Calculated properties

With r2SCAN meta-GGA, we obtain for GaInO5Zn2 in P63/mmc a one-dimensional r.m.s. amplitude of vibration of zinc atoms at 0 K of 0.042 Å, a one-dimensional r.m.s. amplitude of vibration of indium atoms at 0 K of 0.033 Å, a one-dimensional r.m.s. amplitude of vibration of gallium atoms at 0 K of 0.036 Å and a one-dimensional r.m.s. amplitude of vibration of oxygen atoms at 0 K of 0.053 Å.
With r2SCAN meta-GGA, we obtain for In3Ni2 in P-3m1 a one-dimensional r.m.s. amplitude of vibration of nickel atoms at 0 K of 0.045 Å and a one-dimensional r.m.s. amplitude of vibration of indium atoms at 0 K of 0.038 Å.
Calculations on N2SSe2Y4 in C2/m with r2SCAN meta-GGA yield a one-dimensional r.m.s. amplitude of vibration of yttrium atoms at 0 K of 0.037 Å, a one-dimensional r.m.s. amplitude of vibration of nitrogen atoms at 0 K of 0.055 Å, a one-dimensional r.m.s. amplitude of vibration of selenium atoms at 0 K of 0.043 Å and a one-dimensional r.m.s. amplitude of vibration of sulfur atoms at 0 K of 0.049 Å.
Calculations on Ba4S3Se in Cmmm with r2SCAN+rVV10 yield a one-dimensional r.m.s. amplitude of vibration of barium atoms at 0 K of 0.040 Å, a one-dimensional r.m.s. amplitude of vibration of selenium atoms at 0 K of 0.045 Å and a one-dimensional r.m.s. amplitude of vibration of sulfur atoms at 0 K of 0.057 Å.
With r2SCAN meta-GGA, we obtain for α-Ba2F8Zr a one-dimensional r.m.s. amplitude of vibration of barium atoms at 0 K of 0.038 Å, a one-dimensional r.m.s. amplitude of vibration of zirconium atoms at 0 K of 0.035 Å and a one-dimensional r.m.s. amplitude of vibration of fluorine atoms at 0 K of 0.065 Å.
Calculations on Se3Sr4Te in P2/c with r2SCAN+rVV10 yield a one-dimensional r.m.s. amplitude of vibration of strontium atoms at 0 K of 0.044 Å, a one-dimensional r.m.s. amplitude of vibration of tellurium atoms at 0 K of 0.039 Å and a one-dimensional r.m.s. amplitude of vibration of selenium atoms at 0 K of 0.045 Å.
Calculations on B2CuO6Pb2 in P21/c with r2SCAN meta-GGA yield a one-dimensional r.m.s. amplitude of vibration of lead atoms at 0 K of 0.036 Å, a one-dimensional r.m.s. amplitude of vibration of copper atoms at 0 K of 0.042 Å, a one-dimensional r.m.s. amplitude of vibration of boron atoms at 0 K of 0.055 Å and a one-dimensional r.m.s. amplitude of vibration of oxygen atoms at 0 K of 0.062 Å.
With r2SCAN+U, we obtain for GeMnO4 in Cmmm a one-dimensional r.m.s. amplitude of vibration of manganese atoms at 0 K of 0.032 Å, a one-dimensional r.m.s. amplitude of vibration of germanium atoms at 0 K of 0.032 Å and a one-dimensional r.m.s. amplitude of vibration of oxygen atoms at 0 K of 0.050 Å.
With r2SCAN+U, we obtain for F6MgMo in R-3 a one-dimensional r.m.s. amplitude of vibration of magnesium atoms at 0 K of 0.052 Å, a one-dimensional r.m.s. amplitude of vibration of molybdenum atoms at 0 K of 0.036 Å and a one-dimensional r.m.s. amplitude of vibration of fluorine atoms at 0 K of 0.067 Å.
With r2SCAN meta-GGA, we obtain for La2O5Si in P21/c a one-dimensional r.m.s. amplitude of vibration of lanthanum atoms at 0 K of 0.033 Å, a one-dimensional r.m.s. amplitude of vibration of silicon atoms at 0 K of 0.041 Å and a one-dimensional r.m.s. amplitude of vibration of oxygen atoms at 0 K of 0.059 Å.
Calculations on Ag3In2O12P3 in C2/c with r2SCAN meta-GGA yield a one-dimensional r.m.s. amplitude of vibration of silver atoms at 0 K of 0.052 Å, a one-dimensional r.m.s. amplitude of vibration of indium atoms at 0 K of 0.035 Å, a one-dimensional r.m.s. amplitude of vibration of phosphorus atoms at 0 K of 0.041 Å and a one-dimensional r.m.s. amplitude of vibration of oxygen atoms at 0 K of 0.060 Å.
With r2SCAN meta-GGA, we obtain for La2O2S in P63/mmc a one-dimensional r.m.s. amplitude of vibration of lanthanum atoms at 0 K of 0.032 Å, a one-dimensional r.m.s. amplitude of vibration of oxygen atoms at 0 K of 0.059 Å and a one-dimensional r.m.s. amplitude of vibration of sulfur atoms at 0 K of 0.052 Å.
Calculations on FeMoSi in F-43m with r2SCAN meta-GGA yield a one-dimensional r.m.s. amplitude of vibration of molybdenum atoms at 0 K of 0.030 Å, a one-dimensional r.m.s. amplitude of vibration of iron atoms at 0 K of 0.034 Å and a one-dimensional r.m.s. amplitude of vibration of silicon atoms at 0 K of 0.044 Å.
With r2SCAN+rVV10, we obtain for Bi2Se2Te in R3m a one-dimensional r.m.s. amplitude of vibration of bismuth atoms at 0 K of 0.038 Å, a one-dimensional r.m.s. amplitude of vibration of tellurium atoms at 0 K of 0.041 Å and a one-dimensional r.m.s. amplitude of vibration of selenium atoms at 0 K of 0.046 Å.
Calculations on Cd2ZnTe2Se in Cmc21 with r2SCAN+rVV10 yield a one-dimensional r.m.s. amplitude of vibration of cadmium atoms at 0 K of 0.048 Å, a one-dimensional r.m.s. amplitude of vibration of zinc atoms at 0 K of 0.051 Å, a one-dimensional r.m.s. amplitude of vibration of tellurium atoms at 0 K of 0.042 Å and a one-dimensional r.m.s. amplitude of vibration of selenium atoms at 0 K of 0.045 Å.
Calculations on IrSSn in P21/c with r2SCAN meta-GGA yield a one-dimensional r.m.s. amplitude of vibration of tin atoms at 0 K of 0.033 Å, a one-dimensional r.m.s. amplitude of vibration of iridium atoms at 0 K of 0.028 Å and a one-dimensional r.m.s. amplitude of vibration of sulfur atoms at 0 K of 0.045 Å.
Calculations on LiNbO6U in P21/c with r2SCAN meta-GGA yield a one-dimensional r.m.s. amplitude of vibration of lithium atoms at 0 K of 0.096 Å, a one-dimensional r.m.s. amplitude of vibration of uranium atoms at 0 K of 0.027 Å, a one-dimensional r.m.s. amplitude of vibration of niobium atoms at 0 K of 0.033 Å and a one-dimensional r.m.s. amplitude of vibration of oxygen atoms at 0 K of 0.061 Å.
With r2SCAN meta-GGA, we obtain for CaNa2O12P4 in P4/nbm a one-dimensional r.m.s. amplitude of vibration of sodium atoms at 0 K of 0.070 Å, a one-dimensional r.m.s. amplitude of vibration of calcium atoms at 0 K of 0.049 Å, a one-dimensional r.m.s. amplitude of vibration of phosphorus atoms at 0 K of 0.041 Å and a one-dimensional r.m.s. amplitude of vibration of oxygen atoms at 0 K of 0.058 Å.
With r2SCAN meta-GGA, we obtain for MgNd2O6Sn in P21/c a one-dimensional r.m.s. amplitude of vibration of neodymium atoms at 0 K of 0.032 Å, a one-dimensional r.m.s. amplitude of vibration of magnesium atoms at 0 K of 0.048 Å, a one-dimensional r.m.s. amplitude of vibration of tin atoms at 0 K of 0.029 Å and a one-dimensional r.m.s. amplitude of vibration of oxygen atoms at 0 K of 0.056 Å.
With r2SCAN meta-GGA, we obtain for Bi2MgO6Pd in P21/c a one-dimensional r.m.s. amplitude of vibration of bismuth atoms at 0 K of 0.031 Å, a one-dimensional r.m.s. amplitude of vibration of magnesium atoms at 0 K of 0.050 Å, a one-dimensional r.m.s. amplitude of vibration of palladium atoms at 0 K of 0.029 Å and a one-dimensional r.m.s. amplitude of vibration of oxygen atoms at 0 K of 0.057 Å.
Calculations on AsCaMgPSr in Cmc21 with r2SCAN+rVV10 yield a one-dimensional r.m.s. amplitude of vibration of strontium atoms at 0 K of 0.046 Å, a one-dimensional r.m.s. amplitude of vibration of calcium atoms at 0 K of 0.052 Å, a one-dimensional r.m.s. amplitude of vibration of magnesium atoms at 0 K of 0.057 Å, a one-dimensional r.m.s. amplitude of vibration of arsenic atoms at 0 K of 0.042 Å and a one-dimensional r.m.s. amplitude of vibration of phosphorus atoms at 0 K of 0.054 Å.
Calculations on INaO6Sr2 in P21/c with r2SCAN meta-GGA yield a one-dimensional r.m.s. amplitude of vibration of sodium atoms at 0 K of 0.057 Å, a one-dimensional r.m.s. amplitude of vibration of strontium atoms at 0 K of 0.042 Å, a one-dimensional r.m.s. amplitude of vibration of iodine atoms at 0 K of 0.029 Å and a one-dimensional r.m.s. amplitude of vibration of oxygen atoms at 0 K of 0.060 Å.
With r2SCAN meta-GGA, we obtain for HfSb in P213 a one-dimensional r.m.s. amplitude of vibration of hafnium atoms at 0 K of 0.030 Å and a one-dimensional r.m.s. amplitude of vibration of antimony atoms at 0 K of 0.034 Å.
With r2SCAN meta-GGA, we obtain for AsPRu in Pmn21 a one-dimensional r.m.s. amplitude of vibration of ruthenium atoms at 0 K of 0.029 Å, a one-dimensional r.m.s. amplitude of vibration of arsenic atoms at 0 K of 0.035 Å and a one-dimensional r.m.s. amplitude of vibration of phosphorus atoms at 0 K of 0.042 Å.